Simulation summary

Within r2SCAN+rVV10, the reaction MoO2Cl2 → MoO2Cl* + Cl* (dissociative adsorption) on clean Au(111) (1.16 nm² surface cell) is found to have a zero-point correction to the adsorption energy before reaction of 0.00 eV and a zero-point correction to the reaction energy (from the separated reactants to the product) of -0.01 eV.
Within r2SCAN with HSE06 band edges, the point defect Cd_{C} in 4H-SiC (lattice site of multiplicity 2 and Wyckoff letter b, bonded to 4 Si, bond lengths averaging 1.88 Å) (remark: the host's gap may be too narrow) is found to have a transition level above valence band (+2/+1) of 1.55 eV, a transition level below conduction band (+2/+1) of 1.59 eV, a transition level above valence band (+1/0) of 1.97 eV, a transition level below conduction band (+1/0) of 1.17 eV, a transition level above valence band (0/-1) of 2.75 eV and a transition level below conduction band (0/-1) of 0.39 eV.
Within HSE06 hybrid DFT, the point defect Mg_{Ga} in beta-Ga2O3 (C2/m) (charge +1, spin 1, on the Ga site with 6 O at a mean 2.00 Å, about C1 symmetry, nucleus: Ga with 4 O at 1.81 to 1.90 Å, 3.34 Å from the atom with the most spin) (remark: the sign means little, as η is near 1) is found to have a quadrupole coupling eQVzz/h of ⁶⁹Ga of -28.2 MHz and a field-gradient asymmetry η of 1.
Within r2SCAN+rVV10, the etch step (*Si)2(*SiH)Si(OH) + H2O(g) + H2O(g) → (*Si)2Si(OH)2 + *SiH2 + H2O(g) (H2O breaking the Si-Si dimer bond, with a second H2O as the proton's relay) on Si(100)-(2×1) slab, one OH plus one H per dimer, every OH on the same row side (1.18 nm² surface cell) (remark: this method missed its lab check on barriers; a higher saddle may lie on the way) is found to have an activation barrier (from the adsorbed state) of 1.67 eV, a transition-state energy (relative to the separated reactants) of 0.28 eV and a reverse barrier (from the adsorbed products) of 1.67 eV.
A freestanding 0.78-nm-thick (100)-oriented thin film of Pt (Fm-3m) (thickness of 4 atomic planes) was studied in RPBE on rescaled PBEsol geometries (remark: not checked against measurements), where its excess energy over the bulk crystal (0 K) equals 0.393 eV/atom and its excess energy per nominal surface area (0 K) equals 1.58 J/m².
the gas-phase ion-pair formation e⁻ + Pd(CO)3 → Pd(CO)2⁻ + CO⁺ + e⁻ was studied in r2SCAN-D4//ωB97X-D3(BJ) (remark: not checked against measurements), where its thermochemical threshold energy at 0 K equals 13.96 eV.
A B atom (bonded to 3 Cl, and to Ni of the surface) of intact adsorbed BCl3 on clean (110)-oriented NiAl surface (adsorbate coverage of 1.08 per nm²) was studied in RPBE ΔSCF on r2SCAN+rVV10 geometries (remark: its lab check passed, but had no case like this), where its core-level B 1s binding energy (from the Fermi level, calibrated to one measured line) equals 191.51 eV.
a single Al adatom at an A step (with a square microfacet) of Ru(0001) was studied in RPBE (remark: the same calculation in r2SCAN+rVV10 missed its lab check on metal adatoms), where its adsorption energy at the step's foot, from the free atom (negative if bound) equals -4.744 eV.
gaseous Zr(vinyl)4 (name: tetravinylzirconium) was studied in PBE0-D3(BJ)//ωB97X-D3(BJ) (remark: not checked against measurements), where its vertical ionization energy equals 8.59 eV, its adiabatic ionization energy (the cation is rearranged) equals 4.93 eV, its adiabatic electron affinity equals 0.75 eV and its anion vertical detachment energy equals 1.06 eV.
interstitial F in amorphous In-Ga-Zn oxide (In:Ga:Zn = 2:3:1) (at a site where it rests at charge -1 as a fluoride ion, with F bonded to In at 2.21 Å, In at 2.23 Å, In at 2.44 Å, In at 2.46 Å, Fermi level at the conduction band minimum, against ½F2) was studied in r2SCAN meta-GGA (remark: a learned potential made the glass; not checked against measurements; one site in one model), where its formation energy (charge -1) equals -3.06 eV.
the gas-phase dissociative ionization e⁻ + AlH(nBu) → AlH + nBu⁺ (rearranged) + 2 e⁻ was studied in ωB97M-V//ωB97X-D3(BJ) (remark: not checked against measurements), where its thermochemical threshold energy at 0 K equals 8.59 eV.
gaseous Nb(OH)⁺ (quartet, cation of: hydroxoniobium) was studied in ωB97X-D3(BJ), where its Hirshfeld charge on the Nb atom equals 1.02 e, its Hirshfeld charge on the hydroxo ligand equals -0.02 e, its Hirshfeld spin population on the Nb atom equals 2.99 and its Hirshfeld spin population on the hydroxo ligand equals 0.01.
The removal of one surface atom as InF3(g) on initially clean bixbyite In2O3(111) with 6.8 O atoms per nm² each replaced by 2 F (1.78 nm² surface cell) was studied in r2SCAN+rVV10 (remark: not checked against measurements; a rebuilt layer, which a real surface needn't reach; an upper bound), where its removal energy (at the easiest site found, with any ligands taken from the surface) equals 5.81 eV.
a Ge DB (back bonds: 2 Ge, 1 O) + H near the Al2O3/Ge(001) interface (at a depth of 0.2 Å in Ge, measured from interface 2 between its lower (001) face and Al2O3) was studied in HSE06 hybrid DFT (remark: one site in one model; a lower structure may be missing; not checked against measurements), where its passivation reaction energy (negative if exothermic) exchanging atoms with H2 molecules (Fermi level at mid-gap of Ge) equals -0.43 eV.
Within r2SCAN+rVV10, polar o-ZrO2 with 6.25% of the cations replaced by Sc and 1.56% of the O sites left vacant as compensation (-2% biaxially strained (001) film, disorder represented by a single Zr30Sc2O63 SQS, concerted polarization flip along the tetragonal pathway) is found to have a mean travel of the anions relative to the cations of 0.570 Å and an effective charge of an anion over its travel of -2.04 e.
Within r2SCAN+rVV10, N2 adsorbed on the Ir(111)(2×2)-O surface with O in fcc hollows at 1/4 ML (coverage 0.98 × 10¹⁴ cm⁻², molecular state) is found to have a net Bader charge on the adsorbate of -0.13 e and a work function change on adsorption of -0.06 eV.
Within B3LYP-D4/C-PCM with no outer waters, aqueous [GeF6]²⁻ (octahedral, singlet) is found to have a bond length from Ge to F of 1.834 Å.
Within HSE06 on r2SCAN geometries, a Zn atom (bonded to 4 O at 1.94 to 2.09 Å) (the lower in coupling of 2 such) in amorphous In-Zn oxide (In:Zn = 1:1) (defect-free, quenched sample 1) (remark: such values missed their lab check; a learned potential made the glass) is found to have a quadrupole coupling C_Q of ⁶⁷Zn of 16.4 MHz.
Within HSE06 on r2SCAN geometries, an In atom (bonded to 5 O; 2.76 Å from the defect) at interstitial H (charge +1; as a hydroxyl; nearest metals In at 2.8 Å, Zn at 2.9 Å, In at 3.0 Å, Zn at 3.0 Å and In at 3.1 Å) in a-InGaZnO4 at a low density of 5.24 g/cm³ (remark: such values missed their lab check, which had only other elements; a learned potential made the glass; includes a lasting rearrangement of the glass) is found to have a quadrupole coupling C_Q of ¹¹⁵In of 193 MHz.
Within r2SCAN meta-GGA, charge-compensated Ga-doped tetragonal Hf0.5Zr0.5O2 (P42/nmc) with Ga on 12.5% of cation sites and vacancies on 3.12% of O sites (-2% biaxial strain relative to the polar phase's (001) plane, lowest-energy orientation for this phase, one Hf14Zr14Ga4O62 SQS cell) (remark: the same calculation in r2SCAN+rVV10 missed its lab check; the tetragonal cell is distorted, and is tetragonal only on average) is found to have a mean static permittivity (at fixed strain) of 26.7, a static permittivity normal to the film (at fixed strain, with its fourfold axis in the film's plane) of 30.0, a lowest principal static permittivity (at fixed strain) of 23.1, a middle principal static permittivity (at fixed strain) of 26.4 and a highest principal static permittivity (at fixed strain) of 30.5.
rock salt Al0.67Sc0.33N with B on 8.33% of the cation sites (stress-free, one quasi-random Al28Sc16B4N48 cell) was studied in r2SCAN+rVV10 (remark: this method missed its lab check), where its energy relative to the wurtzite phase equals 161.5 meV per formula unit.
Within ωB97M-V/SMD//B3LYP-D4, the Si-O bond-breaking step in wet etching of low-k SiCOH (modeled by the Si(CH3)2(OH)-OSi(OH)3 cluster) by H3PO4 in water (explicit solvation by 3 extra waters, 1 molar etchant, direct channel, not via an adduct) (remark: this method missed its lab check) is found to have a gas-phase electronic part of the Gibbs energy barrier at 25 °C of -47.4 kJ/mol, a continuum solvation part of the Gibbs energy barrier at 25 °C of 79.7 kJ/mol, a zero-point part of the Gibbs energy barrier at 25 °C of 2.9 kJ/mol, a thermal enthalpy part of the Gibbs energy barrier at 25 °C of -2.4 kJ/mol and an entropic (-TΔS) part of the Gibbs energy barrier at 25 °C of 61.8 kJ/mol.
Within r2SCAN+rVV10, wurtzite AlN carrying Ca on the cation sublattice at 8.33% site occupancy and O on the anion sublattice at 8.33% site occupancy (stress-free, Al44Ca4N44O4 SQS supercell, one configuration) is found to have a mean Bader charge of Al of 2.50 e, a mean Bader charge of Ca of 1.45 e, a mean Bader charge of N of -2.47 e and a mean Bader charge of O of -1.73 e.
Pd on Al's site in wurtzite AlN (P63mc) (in its lowest form at each charge) was studied in DD-r2SCAN (remark: not checked against measurements), where its lowest principal value of the elastic dipole (positive if it expands the crystal) (charge +1, Fermi level at the valence band top) equals 7.0 eV, its middle principal value of the elastic dipole (positive if it expands the crystal) (charge +1, Fermi level at the valence band top) equals 7.3 eV and its highest principal value of the elastic dipole (positive if it expands the crystal) (charge +1, Fermi level at the valence band top) equals 7.3 eV.
Within r2SCAN-D4//ωB97X-D3(BJ), gaseous VCl (name: vanadium monochloride) (remark: not checked against measurements; not a one-electron transition, so may not be a spectrum's first strong band) is found to have a vertical ionization energy of 7.66 eV.
the gas-phase reaction AlH2(CH3O) → AlH2 + CH3O was studied in r2SCAN+rVV10//PBE0-D3(BJ) (remark: not checked against measurements), where its reaction enthalpy at 298 K equals 455.5 kJ/mol.
Within RPBE//rev-vdW-DF2, cyclo[C(CCH3)CCHCHCH]* -> cyclo[C(CCH2)CCHCHCH]* + H* on Si-terminated NiSi2(111) (remark: not checked against measurements) is found to have a reaction energy (each species adsorbed separately) of 0.55 eV.
Within r2SCAN molecular dynamics, the O recoil in Al2O3 (corundum phase, 190 atoms, 0 K, recoil atom 4-fold coordinated by Al, initial velocity at ≈3° to [0001] and 49° to the vector toward a coordinating atom, along a line passing 0.3 Å from the O atom 4.3 Å in front) is found to have a farthest excursion of the struck atom (after a recoil of 32.6 eV) of 3.83 Å and a farthest excursion of the struck atom (after a recoil of 35.7 eV) of 4.33 Å.
The reaction CF3C2H4SH → C3H4F3S* + H* (by S-H scission, on the surface's metal atoms) on clean TiN (100) facet (1.16 nm² supercell) was studied in RPBE//r2SCAN+rVV10 (remark: not checked against measurements), where its reaction energy (from the separated reactants to the adsorbed products) equals 0.11 eV.
A surface Co atom (bonded to 7 Si, and to C of the adsorbate; 0.3 Å below the adsorbate-free surface's top heavy atom) beside reacted Mo(CO)6 (split into C5MoO5 (on Co and Si) and CO (on Co)) on CoSi2(111) (bare, Si-Co-Si termination) (adsorbate coverage of 0.91 per nm²) was studied in r2SCAN ΔSCF on r2SCAN+rVV10 geometries (remark: its lab check passed, but had no case like this; other products may be lower), where its core-level Co 2p3/2 binding-energy shift (relative to the substrate's own line) equals 0.54 eV, its initial-state part of the Co 2p3/2 shift (relative to the substrate's own line) equals 0.63 eV and its final-state (screening) part of the Co 2p3/2 shift (relative to the substrate's own line) equals -0.09 eV.
Within r2SCAN+rVV10, vacancy-compensated Ba-doped HfO2 (monoclinic, P21/c) with 3.12% Ba on cation sites and 1.56% vacancies on O sites (+3% biaxial strain relative to the polar phase's (001) plane, lowest-energy orientation for this phase, one Hf31BaO63 SQS cell) (remark: not checked against measurements) is found to have a shortest edge of the pseudocubic cell of 5.086 Å, a middle edge of the pseudocubic cell of 5.170 Å and a longest edge of the pseudocubic cell of 5.410 Å.
Within harmonic transition-state theory on r2SCAN+rVV10//rev-vdW-DF2, the reaction SiSiSi* → Si2* + Si* on Mo(321) (remark: the same calculation in rev-vdW-DF2 missed its lab check on barriers; an adsorbate's atoms are at most weakly bonded to each other) is found to have a log10 of the forward rate constant in s⁻¹ (200 °C) of 7.7, a log10 of the forward rate constant in s⁻¹ (300 °C) of 8.6, a log10 of the forward rate constant in s⁻¹ (400 °C) of 9.2 and a log10 of the backward rate constant in s⁻¹ (300 °C, per site at unit coverages) of 7.8.